Computed values

r²SCAN run on P-on-Si substitution at the tetragonal-MoSi2(110)/3C-SiC(111) coincidence interface, Si-terminated on the SiC side, substituting on the most compressed Si site, one solute atom per 0.71 nm², matched at 4:9 surface cells, rotated by 0.1°, SiC strained by -2% and -2.3% (remark: not checked against measurements; an idealized interface, with no sites tried inside the SiC) finished: segregation energy from a substitutional site in bulk MoSi2 (negative if bound) = -0.46 eV
GGA-PBEsol run on substitutional Ti on Si sites at the (103)[010] symmetric tilt grain boundary of C11b-MoSi2, one solute atom per 0.99 nm² (remark: not checked against measurements) finished: segregation energy from a substitutional site in bulk MoSi2 (negative if bound) (most stable site) = -1.45 eV
r²SCAN run on C substituting for Si at the tetragonal MoSi2(110)/Ta-terminated WC-type TaN(0001) coincidence interface, one solute atom per 0.71 nm², matched at 4:9 surface cells, rotated by 0.1°, TaN strained by 2.8% and 2.5% (remark: not checked against measurements; an idealized interface, with no sites tried inside the TaN; the solute relaxes over 1 Å off that site) finished: segregation energy from a substitutional site in bulk MoSi2 (negative if bound) (most stable site) = -2.64 eV
r²SCAN run on S substituting for Si at the coincidence interface of tetragonal MoSi2(110) with TiN(001), substituting on the most compressed Si site, one solute atom per 1.06 nm², matched at 6:12 surface cells, rotated by 1.7°, TiN strained by 2.7% and -3.8% (remark: not checked against measurements; an idealized interface, with no sites tried inside the TiN) finished: segregation energy from a substitutional site in bulk MoSi2 (negative if bound) = -0.41 eV